First-principles data

[rev-vdW-DF2] NH3 adsorbed on Ru(10-15) precovered with 1.8 PhEt per nm², 1.69 nm² cell, PhEt: ethylbenzene: total net Bader charge summed over the adsorbate atoms = 0.10 e, ΔΦ_ads = -0.31 eV, wavenumber of the stiffest harmonic adsorbate mode = 3430 cm^-1